At the DD-RSH-CAM level, Na_Nb in B-diniobium pentoxide (remark: this charge state isn't settled) shows a shortest Na–O bond length, q = -1 of 2.13 angstrom, a Δr(Na) from the lattice site, q = -1 of 0.34 angstrom, a shortest Na–O bond length, q = -4 of 2.14 angstrom and a Δr(Na) from the lattice site, q = -4 of 0.12 angstrom.